Computed values

crystal  symmetry  system  method  remark  result
Ni<sub>3</sub>CuCo<sub>6</sub>Ru<sub>6</sub>  #42  -  DFT-LDA  -  total magnetic moment per atom 0.60 μ_B/atom
Cu<sub>3</sub>AuPd  #15  +4.5% [010]/[100] shear strain  EAM (force field)  -  E<sub>strained</sub> − E<sub>unstrained</sub> 3.703 meV atom⁻¹; shear stress τ 1.960 GPa
Ga<sub>3</sub>BP<sub>4</sub>  #38  -  WC  -  reciprocal of the direction-averaged inverse hole effective mass 0.228 m_e
Mo<sub>3</sub>S<sub>2</sub>Te<sub>4</sub>  #156  external pressure of 4.5 GPa  HSE06+D3(BJ)  -  volume 20.0 Å³ per atom
AlBa<sub>3</sub>O<sub>4</sub>F  #140  cell parameters taken from Sr<sub>3</sub>AlO<sub>4</sub>F  r2SCAN meta-GGA  -  computed lowest direct band-gap energy E<sub>dir</sub> 4.862 eV
Mn<sub>2</sub>B<sub>3</sub>  #63  alternating spin-up and spin-down (001) planes  r2SCAN meta-GGA  doubtful: it includes the strain energy of another functional's geometry  E − E<sub>FM</sub> (FM-initialized reference) 104.9 meV per Mn atom
AuCuNi<sub>2</sub>Se<sub>8</sub>  #12  -  PET-OMat-S (machine-learned potential)  -  volume 21.0 Å³ per atom
In<sub>4</sub>La<sub>3</sub>Ge<sub>2</sub>  #12  +1.5% (001) biaxial strain  HSE06 hybrid DFT  -  volume 28.3 Å³ per atom
ZnBeTe<sub>2</sub>  #33  -  AM05  -  reciprocal of the direction-averaged inverse hole effective mass 0.322 m_e
GeSi<sub>4</sub>C  #44  ε_[010] = +1.6%, uniaxial  DFT (PBEsol)  -  computed band gap E<sub>g</sub> 0.00 eV
TaHf2C2  R-3m  -  DFT-LDA  -  N(E) within ~0.2 eV of E<sub>F</sub> 0.683 states/eV per atom
TiZr<sub>2</sub>Ge<sub>2</sub>  #127  -  WC  -  N(E) within ~0.2 eV of E<sub>F</sub> 1.022 states/eV per atom
BiCu<sub>2</sub>LaO<sub>2</sub>S<sub>2</sub>  #35  -  r2SCAN meta-GGA  -  computed lowest direct band-gap energy E<sub>dir</sub> 1.497 eV
TeS<sub>2</sub>  #92  -  SCAN  -  computed band gap E<sub>g</sub> 1.31 eV
Pd<sub>10</sub>Mn  #12  -  MS-B86bl  -  computed band gap E<sub>g</sub> 0.00 eV
CdPb<sub>3</sub>Se<sub>2</sub>Te<sub>2</sub>  #166  -  GFN1-xTB (tight binding)  -  C<sub>44</sub> 34.64 GPa; Voigt-Reuss-Hill Poisson ratio ν<sub>VRH</sub> 0.354; polycrystalline longitudinal sound velocity 3.464 km s⁻¹; polycrystalline shear wave velocity 1.648 km s⁻¹; Debye characteristic temperature from elastic data 182.4 K
CTe2  Cmce  at 1.5 GPa  DFT-LDA  -  volume 24.2 Å³ per atom
FeSbO4  I41md  -2.4% biaxial strain in the (001) plane  DFT (PBEsol)  -  E<sub>strained</sub> − E<sub>unstrained</sub> 11.89 meV atom⁻¹; average in-plane normal stress (+ tensile, − compressive) -7.354 GPa
Sn<sub>2</sub>MoS<sub>5</sub>Se  #8  -  r2SCAN+rVV10  doubtful: the gap is so narrow that the bands may be crossed or inverted  computed lowest direct band-gap energy E<sub>dir</sub> 0.032 eV
MnZr<sub>2</sub>Mg<sub>2</sub>  #139  ε_[110] = -3%, uniaxial  DFT (PBEsol)  -  volume 19.9 Å³ per atom
Ga4B2P5Sb  P3m1  -  rMS-RPBEl  -  N(E) within ~0.4 eV of E<sub>F</sub> 0.117 states/eV per atom
C<sub>6</sub>H<sub>6</sub>Te<sub>6</sub>  #14  -  r2SCAN+SOC  -  electron effective mass 2.30 m_e
PtLuLiGe  #216  -  MS1  doubtful: the gap is so narrow that the bands may be inverted  electron effective mass 0.17 m_e
Zn<sub>3</sub>Hg<sub>2</sub>MgSe<sub>6</sub>  #25  external pressure of 2 GPa  HSE06 hybrid DFT  -  volume 24.8 Å³ per atom